Simulation summary

According to HSE06 hybrid DFT, vanadium replacing tantalum in Ta₂Hf₂CN₃ in P3̄m1 (site fraction 1/8) has a DOS near EF (about ±0.4 eV) of 0.248 states/eV per atom.